Computed values

Calculations on IrRu5Ti8 (P1, No. 1) with HSE (remark: doubtful: it includes the strain energy of another functional's geometry) yield a ΔEf of -0.85 eV/atom.
Calculations on SrCaAg2As2 (P-3m1) with PET-OMAD-S (machine-learned potential) yield a ΔEf of -0.78 eV/atom.
With LDA, we obtain for Al3NbPt3Ti (Pmm2, No. 25) (remark: doubtful: it includes the strain energy of another functional's geometry) a ΔEf of -0.67 eV/atom.
Calculations on CCr3N (Cmcm, No. 63) with PET-OMat-S (machine-learned potential) yield a ΔEf of -0.33 eV/atom.
Calculations on scandium(III) telluride (Immm, No. 71) with GGA-PBEsol yield a ΔEf of -1.20 eV/atom.
With r2SCAN+SOC, we obtain for C3GeSi3Sn (Amm2, No. 38) a ΔEf of 0.22 eV/atom.
Calculations on C2SnTi6Tl (Fm-3m, No. 225) with MACE-MPA-0 (machine-learned potential) yield a ΔEf of -0.55 eV/atom.
Calculations on GeMg2O8Sn2 (C2/m, No. 12) with GGA-PBEsol yield a ΔEf of -1.97 eV/atom.
Calculations on BCrO4 (I-4, No. 82) with HSE yield a ΔEf of -1.88 eV/atom.
With rVV10, we obtain for Ti2Sn2SSe7 (Cm) a ΔEf of -0.68 eV/atom.
With GGA-PBEsol, we obtain for Ba3Bi3In2Sb (Cm, No. 8) a ΔEf of -0.69 eV/atom.
Calculations on AgAuK2SSe (Cm, No. 8) with MACE-MPA-0 (machine-learned potential) yield a ΔEf of -0.67 eV/atom.
Calculations on a 2D sheet of AtHfN (Pmmn, No. 59) (1-layer slab) with SCAN+rVV10 (remark: doubtful: it includes the strain energy of another functional's geometry) yield a ΔEf of -1.63 eV/atom.
With GGA-PBEsol, we obtain for Cu2Ga2MgSc (P-3m1, No. 164) a ΔEf of -0.38 eV/atom.
Calculations on ordered Ga0.75Al0.25P0.5Sb0.25As0.25 (P1, No. 1) with PET-OMat-S (machine-learned potential) yield a ΔEf of -0.32 eV/atom.
With PET-OMat-S (machine-learned potential), we obtain for AlC2SiTi4 (P-6m2, No. 187) a ΔEf of -0.78 eV/atom.
Calculations on ordered Cd0.25Hg0.25Zn0.5Te (I-4, No. 82) with HSE yield a ΔEf of -0.52 eV/atom.
With WC, we obtain for BaCuSbTe3 (P21/m, No. 11) (remark: doubtful: it includes the strain energy of another functional's geometry) a ΔEf of -0.64 eV/atom.
With vdW-DF3-opt1, we obtain for C4Nb2TaTi (P4/mmm, No. 123) a ΔEf of -0.78 eV/atom.
With r²SCAN, we obtain for Ti3W2Zn (P4/mmm, No. 123) a ΔEf of -0.05 eV/atom.
With TM, we obtain for ordered Hf0.75Zr0.25O2 (P-42m, No. 111) (remark: doubtful: it includes the strain energy of another functional's geometry) a ΔEf of -3.59 eV/atom.
With PET-OMAD-S (machine-learned potential), we obtain for Ca3In3Mg2 (Immm, No. 71) a ΔEf of -0.36 eV/atom.
Calculations on Se2TeY4 (R-3m, No. 166) with PET-OMat-S (machine-learned potential) yield a ΔEf of -1.38 eV/atom.
Calculations on CdHgO2 (Pmmn) with r2SCAN+rVV10 (remark: doubtful: it includes the strain energy of another functional's geometry) yield a ΔEf of -0.81 eV/atom.
Calculations on ordered BaS0.25Se0.75 (R-3m, No. 166) with r²SCAN yield a ΔEf of -2.40 eV/atom.
With LDA, we obtain for CaGaPdSr (Amm2, No. 38) (remark: doubtful: it includes the strain energy of another functional's geometry) a ΔEf of -0.55 eV/atom.
With HSE, we obtain for Co3Cu4Al7 (P4/mmm) (remark: doubtful) a ΔEf of -0.37 eV/atom.
Calculations on ordered Hf0.5Ti0.5TaSi (Pmc21, No. 26) with MACE-MPA-0 (machine-learned potential) yield a ΔEf of -0.62 eV/atom.
Experimentally, SrCrO4 (monoclinic, P21/c) has a formation enthalpy of -1435 kJ/mol. With r²SCAN, we obtain for SrCrO4 (I41/a) a ΔEf of -2.54 eV/atom.
With revTPSS, we obtain for ordered Sn0.25Ge0.75Te (Amm2, No. 38) (remark: doubtful: it includes the strain energy of another functional's geometry) a ΔEf of -0.08 eV/atom.
With rev-vdW-DF2, we obtain for RuVW (P4/nmm, No. 129) (remark: doubtful: it includes the strain energy of another functional's geometry) a ΔEf of -0.07 eV/atom.
With LDA, we obtain for Hg3S2Se (P3m1, No. 156) (remark: doubtful: it includes the strain energy of another functional's geometry) a ΔEf of -0.21 eV/atom.